When SnSe2 in R-3m is calculated with rVV10, the N(E) within ~0.2 eV of EF is 0.295 states/eV per atom, the average electron speed at the Fermi level is 2.655 10⁵ m/s and the ΔE vs. 1T structure is 13.33 meV per atom. When cubic ZrPdNiGa in F-43m, cubic is calculated with SevenNet-0 (machine-learned potential) (remark: without LO-TO splitting), the maximum zone-center phonon frequency (no LO-TO splitting) is 165 cm-1. We ran LDA on tetragonal Ga4CO4 in I-4, tetragonal (remark: doubtful) and found that its directionally averaged hole effective mass (harmonic mean) is 0.992 mₑ. We ran OFR2 on Pb3S2Se in Immm and found that its mean atomic volume is 26.7 Å³ per atom.